compound	symmetry	method	result	lab value
tetragonal BaBe2N2	I4/mcm, No. 140	DFT-r2SCAN	D_calc 4.53 g/cm3; energy relative to the most stable decomposition products -109 meV atom⁻¹; atomization energy per atom 4.99 eV atom⁻¹	-
trigonal Ni3Be2Si4	P-3m1, No. 164	DFT-r2SCAN	D_calc 4.66 g/cm3; energy relative to the most stable decomposition products 61 meV atom⁻¹; atomization energy per atom 4.80 eV atom⁻¹; DOS(E_F) 0.34 per eV per atom	-
trigonal MgAl3Te4I	P-3m1, No. 164	r2SCAN+rVV10	D_calc 4.32 g/cm3; energy relative to the most stable decomposition products 18 meV atom⁻¹; atomization energy per atom 3.37 eV atom⁻¹	-
cubic HfRuTe	F-43m, No. 216	DFT-r2SCAN	D_calc 11.02 g/cm3; energy relative to the most stable decomposition products 65 meV atom⁻¹; atomization energy per atom 5.70 eV atom⁻¹	-
rhombohedral BaPtH6	R-3m, No. 166	DFT-r2SCAN	D_calc 5.88 g/cm3; energy relative to the most stable decomposition products -59 meV atom⁻¹; atomization energy per atom 3.27 eV atom⁻¹	-
CsWAsO6	P312	DFT-r2SCAN	D_calc 5.39 g/cm3	-
tetragonal Bi2InO4Br	P4/mmm, No. 123	DFT-r2SCAN	D_calc 8.31 g/cm3; energy relative to the most stable decomposition products 18 meV atom⁻¹; atomization energy per atom 3.91 eV atom⁻¹	-
K2Zn2O3	P21/c	DFT-r2SCAN	D_calc 4.12 g/cm3; energy relative to the most stable decomposition products 1 meV atom⁻¹; atomization energy per atom 3.43 eV atom⁻¹	-
monoclinic Sr2(CO3)(SeO3)	P21/m, No. 11	DFT-PBEsol	D_calc 4.27 g/cm3	-
PaPt5Si	P4/mmm	DFT-PBEsol	D_calc 17.62 g/cm3; DOS(E_F) 0.54 per eV per atom	-
orthorhombic K2LaO(AsO4)	Pna21, No. 33	DFT-r2SCAN	D_calc 4.14 g/cm3; energy relative to the most stable decomposition products 63 meV atom⁻¹; atomization energy per atom 4.86 eV atom⁻¹	-
cubic Cs2S	Fm-3m, No. 225	r2SCAN+rVV10	D_calc 3.76 g/cm3; energy relative to the most stable decomposition products 15 meV atom⁻¹; atomization energy per atom 2.81 eV atom⁻¹	Cs2S (Pnma): density 4.15 g/cm³ (pycnometric), cohesive energy 188.6 kcal/mol (experimental atomization energy per formula unit)
delafossite CuAlO2	R-3m, No. 166	r2SCAN+rVV10	D_calc 5.18 g/cm3; energy relative to the most stable decomposition products -24 meV atom⁻¹; atomization energy per atom 5.72 eV atom⁻¹	density 5.104 g/cm³ (rhombohedral, X-ray)
monoclinic GaAlTe3	Cc, No. 9	DFT-r2SCAN	D_calc 4.92 g/cm3; energy relative to the most stable decomposition products 7 meV atom⁻¹; atomization energy per atom 3.12 eV atom⁻¹	-
ScNbB4	Immm	DFT-r2SCAN	D_calc 5.30 g/cm3; energy relative to the most stable decomposition products -27 meV atom⁻¹; atomization energy per atom 6.83 eV atom⁻¹; DOS(E_F) 0.13 per eV per atom	-
LiSr2NiN2	Pmmm	DFT-r2SCAN	D_calc 4.28 g/cm3	-
monoclinic Sr4PbSn	P21/m, No. 11	r2SCAN+rVV10	D_calc 4.93 g/cm3; energy relative to the most stable decomposition products 0 meV atom⁻¹; atomization energy per atom 3.13 eV atom⁻¹	-
CaOSe	P-43m	optB86b-vdW	D_calc 3.70 g/cm3; energy relative to the most stable decomposition products 381 meV atom⁻¹	-
monoclinic LiMg4AlP4	C2/m, No. 12	LAK	D_calc 2.31 g/cm3	-
BaLa7Bi8	Pmmm	r2SCAN+rVV10	D_calc 7.74 g/cm3; energy relative to the most stable decomposition products 37 meV atom⁻¹; atomization energy per atom 4.51 eV atom⁻¹; DOS(E_F) 0.30 per eV per atom	-
LiTbW2O8	C2	DFT-r2SCAN	D_calc 7.44 g/cm3; energy relative to the most stable decomposition products 16 meV atom⁻¹	-
orthorhombic ordered Rb0.5Na0.5ZnP	Pmma, No. 51	r2SCAN+rVV10	D_calc 3.59 g/cm3; energy relative to the most stable decomposition products 47 meV atom⁻¹; atomization energy per atom 2.57 eV atom⁻¹	-
hexagonal antiperovskite Ba3SbN	P63/mmc	r2SCAN+rVV10	D_calc 5.59 g/cm3; energy relative to the most stable decomposition products -148 meV atom⁻¹; atomization energy per atom 3.99 eV atom⁻¹	-
tetragonal SrZnBr4	I41/a, No. 88	r2SCAN+rVV10	D_calc 4.43 g/cm3; energy relative to the most stable decomposition products 13 meV atom⁻¹; atomization energy per atom 3.30 eV atom⁻¹	-